We ran r²SCAN on an O atom (bonded to 3 Ga; 2.80 Å from the defect) at an O vacancy (charge 0; the missing O was bonded to 3 Ga and 1 Zn; nearest metals Ga at 1.6 Å, Ga at 1.8 Å, Ga at 2.1 Å, Zn at 2.7 Å and Ga at 3.5 Å) in a-Ga-Zn-O (cation ratio Ga:Zn = 5:1) (remark: not checked against measurements; a learned potential made the glass; with the core hole its sign may differ) and found that its initial-state O 1s binding energy relative to the average for oxygen in the defect-free film is 0.01 eV and its defect-induced initial-state shift in the O 1s binding energy of the same atom is 0.14 eV.

When the formation of the SbH(NiPr₂)⁺/H⁻ ion pair in electron collisions with free SbH₂(NiPr₂) molecules is calculated with B2GP-PLYP-D3(BJ)//ωB97X-D3(BJ) (remark: not checked against measurements), the thermodynamic threshold energy at 0 K is 8.33 eV.

We ran r²SCAN on cleavage along a (111) plane doped with Fe at Co sites in cobalt silicide CoSi₂ in Fm3̄m (fluorite-type structure, 2.05 Fe per nm² or 1 per 4 primitive cells of the plane, neutral cell, cut between atomic planes 1.53 Å apart, with Si outermost on both sides, with Fe on the relaxed surface after cleaving) and found that its work function Φ (of the face with Fe) is 5.2 eV.

We ran r²SCAN on an O atom (bonded to 3 In and 1 Ga; 2.52 Å from the defect) at an O vacancy holding one H (charge -1; as H on metal; the missing O was bonded to 3 In and 1 Ga; nearest metals Ga at 1.7 Å, In at 1.9 Å, In at 2.4 Å, In at 2.5 Å and In at 3.6 Å) in a-In-Ga-O (cation ratio In:Ga = 3:1) (remark: not checked against measurements; a learned potential made the glass; it may ionize in a larger cell; metals trap two of the electrons, and in HSE06 such forms are almost never as stable as charge +1; without the cell's charged background, about 0.2 eV higher per unit of positive charge; with the core hole its sign may differ) and found that its initial-state O 1s binding energy relative to the average for oxygen in the defect-free film is -0.36 eV and its defect-induced initial-state shift in the O 1s binding energy of the same atom is -0.12 eV.

We ran r2SCAN on r2SCAN+rVV10 geometries on a surface Ge atom (bonded to Si and 2 Ge, and to O of the adsorbate; 3.3 Å below the adsorbate-free surface's top heavy atom) beside reacted O2 (split into O (on Si) and O (on Ge and Si)) on bare Si0.5Ge0.5(100), with buckled dimers (p(2×2)) (coverage 0.82 per nm²) (remark: one random arrangement of the alloy; other products may be lower) and found that its atoms-in-molecules (AIM) charge on Ge in the ground state is 0.28 e and its final-state Bader charge of Ge, including the core-hole charge is 0.00 e.

When an extra Rh atom in amorphous Nb2O5 (charge +1, Fermi level at mid-gap, mean over cells' lowest sites) is calculated with r2SCAN+rVV10 on r2SCAN geometries (remark: not checked against measurements; a learned potential made the glass; the glass settled further in some cells), the solution energy with respect to elemental bulk Rh is 0.48 eV and the solution energy (atomic Rh reference) is -5.31 eV.

We ran r2SCAN+rVV10 on a single Rh adatom at an A step (with a square microfacet) of Al(111) (remark: this method missed its lab check on metal adatoms; the adatom is metastable, as it's lower once it enters or rearranges the surface) and found that its adatom adsorption energy at the lower step edge, referenced to the isolated atom (negative if bound) is -6.830 eV.

We ran PBEsol on HSE06 geometries on the Ca(Ga)–Fe(Ga) complex in monoclinic Ga₂O₃ (charge +1, spin 3/2, on the Ga site with 6 O at a mean 2.00 Å and the Ga site with 6 O at a mean 2.00 Å, about C1 symmetry, nucleus: O with 1 Fe at 1.83 Å and 2 Ga at 1.90 to 2.02 Å, 1.83 Å from the atom with the most spin) (remark: the ground state is unsure) and found that its Fermi contact hyperfine coupling a_iso of ¹⁷O is -4.78 MHz, its anisotropic ¹⁷O hyperfine coupling constant b (A∥ = a + 2b) is 5.34 MHz, its electric quadrupole interaction constant eQV_zz/h of O-17 is -4.77 MHz and its Voronoi spin population of the atom is 0.129 electrons.

We ran DD-RSH-CAM on a B(Zr) center in ZrSiO₄ in I4₁/amd (remark: this method missed its lab check) and found that its trap level E_t − E_v (3+/2+) is 1.36 eV and its trap depth E_c − E_t (3+/2+) is 6.64 eV.

We ran r2SCAN+rVV10//rev-vdW-DF2 on the reaction Al(CH₃)₂Cl* → Al(CH₃)Cl* + CH₃* on Al-terminated Al₃Ta(110) precovered with 8.6 CH₃O per nm² (1.4 nm² cell) (remark: the same calculation in rev-vdW-DF2 missed its lab check on clean surfaces' barriers; the layer has a lower arrangement that the search missed; the surface itself rearranges; the layer rearranges into a higher form than its reference, and a lower one may exist) and found that its E_a,app (from the gas-phase reactant) is 1.23 eV.

We ran r2SCAN+rVV10 on polar orthorhombic ZrO₂ (space group 29) with a cation-site Ti fraction of 12.5% ((001) film at 0% biaxial strain, one quasi-random Zr28Ti4O64 cell) and found that its average polar anion displacement relative to the fluorite structure is 0.263 Å and its mean in-plane stress (tensile positive) is -0.2 GPa.

We ran LDA on Gd-substituted polar orthorhombic Hf₀.₅Zr₀.₅O₂ with Gd on 6.25% of cation sites and 1.56% of the O sites vacant to compensate it ((001) film at +2% biaxial strain, one quasi-random Hf15Zr15Gd2O63 cell, uniform polarization reversal with the polar and spacer layers swapping roles) (remark: the same calculation in r2SCAN+rVV10 missed its lab check; probably an upper bound; real films switch at far lower fields) and found that its intrinsic coercive field from the maximum slope of the switching path, forward is 23.0 MV/cm and its E_c (intrinsic, max. path slope, backward) is 24.3 MV/cm.

When near-surface N migration away from the bulk at stepped Ir(211) (the most weakly bound atom of an adsorbed layer of 5.5 N atoms/nm² (4 per cell), with the others left on the surface, from its most stable site up to 2.15 Å deep to that on the surface) is calculated with rev-vdW-DF2 (remark: not checked against measurements), the overall electronic energy barrier (w/o ZPVE) is 0.36 eV, the ZPE correction to the activation energy is -0.04 eV and the attempt frequency at 300 °C is 9.4e+12 s⁻¹.

We ran rev-vdW-DF2 on Rh(acac)(cod) adsorbed on Rh(111) precovered with 5.7 CO per nm² (1.57 nm² cell, acac: acetylacetonate, cod: 1,5-cyclooctadiene) and found that its sum of net atomic Bader charges over the adsorbate is 0.04 e, its work-function difference between the surface with and without the adsorbate is -1.67 eV and its highest harmonic vibrational frequency of the adsorbate is 3073 cm⁻¹.

When the reaction CH3CH(CH3)OH* → CH3CH(CH3)O* + H* on Pt(111) is calculated with RPBE//rev-vdW-DF2, the E_a,app (from the gas-phase reactant) is 1.13 eV.

When In substituting for B at the As core of a 30° Shockley partial in BAs in F4̄3m (Burgers vector 1/6⟨112⟩, line along ⟨110⟩, glide plane (111), core structure: glide set, with its core atoms paired along the line, one defect per 13.5 Å of line) is calculated with HSE06 on r2SCAN geometries (remark: not checked against measurements), the ground-state charge of the core-segregated defect with E_F at the middle of the band gap is 0.00 e and the equilibrium charge state q in the bulk for E_F = E_VBM + E_g/2 is 0.00 e.